Task: estimate the HSE06 result for Au3AsSe4 [P-43m].
Answer: density of states within about 0.2 eV of the Fermi level 0.385 states/eV per atom